{"formula": "InCu₃O₂ (indium copper oxide)", "sg": "R3̄m, #166", "case": "Cl dopant on an O site (Cl_O), 1 out of 8", "xc": "PBEsol", "mean distance between the dopant and its 3 nearest neighbours [Å]": 2.689, "relative variation of the volume per atom [%]": 1.155}